Simulation summary

CaSe (calcium monoselenide) in P6_3/mmc by HSE06 under pressure (with r2SCAN's cells and pressures) -> derivative of the minimum direct HSE06 bandgap with respect to ln V 1.50 eV
ThMn12-type YFe12 in I4/mmm by DFT-r2SCAN -> maximum atomic magnetic moment μ_max 2.88 Bohr magnetons, magnetization 2.07 T, magnitude of the spin polarisation P at the Fermi energy 57 %, energy advantage of parallel spin alignment over the best alternative arrangement 192 meV per magnetic atom